Simulation summary

crystal; symmetry; theory; result
Gd2HfO5; C2/c, #15; r²SCAN; sizes of spin moments (with spin-orbit coupling, Gd) 6.79 μB
CaFPZn; P4/nmm, #129; HSE06; theoretical band gap 2.1 eV